DFT results

Crystal; Symmetry; measured; Method; Remark; E_form [eV atom⁻¹]
NiRhMnSi; No. 216; -; RPBE; -; -0.47
TiZrCa2O6; No. 123; -; DFT-PBEsol; -; -3.17
MgCd2ZnO4; P3m1; -; DFT (r2SCAN); doubtful: it includes the strain energy of another functional's geometry; -1.69
MoTaSe4; No. 164; -; PET-OMat-S (machine-learned potential); doubtful: it includes the strain energy of another functional's geometry; -0.71
Pb2MgS2Se; No. 156; -; DFT (LDA); -; -0.66
Ni8CoFe2Mn; No. 123; -; DFT-PBEsol; doubtful: it includes the strain energy of another functional's geometry; -0.05
AlCuY; No. 189; -; LAK; doubtful: it includes the strain energy of another functional's geometry; -0.44
SrLaFe2O6; R32; -; revTPSS; doubtful: it includes the strain energy of another functional's geometry; -2.26
TiMoCo4; R-3m; -; DFT (r2SCAN); doubtful; -0.08
SnCaLi; No. 194; -; PET-OMAD-S (machine-learned potential); -; -0.46
SnAlZn3Pt3; No. 38; -; PW91; doubtful: it includes the strain energy of another functional's geometry; -0.43
InZr2S3; No. 164; -; DFT-PBE; -; -1.26
In2TeS; No. 166; -; SCAN; doubtful: it includes the strain energy of another functional's geometry; -0.39
NbFe2BaO6; No. 146; -; DFT-PBEsol; -; -2.09
Mn4CrGeC; No. 36; -; DFT-PBE; -; -0.06
AgCuPd2; No. 12; -; PET-OMat-S (machine-learned potential); -; -0.07
Zn3V2Be; No. 194; -; DFT-PBE; -; 0.02
InScYN3; No. 44; -; MACE-MPA-0+D3(BJ) (machine-learned potential); -; -1.25
berlinite (AlPO4); P3221; formation enthalpy = -1733.4 kJ/mol (berlinite, 298.15 K); rSCAN; -; -2.94
YB6; No. 221; -; BLYP; -; -0.43
InBN2; No. 12; -; rev-vdW-DF2; -; -0.08
PtHfSe4; No. 10; -; r²SCAN+rVV10; doubtful: it includes the strain energy of another functional's geometry; -0.91
MoZrSi4; No. 3; -; MACE-MPA-0 (machine-learned potential); -; -0.44
GeSb; No. 225; -; DFT-PBE; -; 0.14